Computed values

GGA-PBEsol run on cubic Ca4SO3 [Pm-3m] (remark: doubtful: the cell and its end members may not have kept one structure) finished: ΔE_mix vs. Fm-3m CaS and Fm-3m CaO = 248.8 meV per atom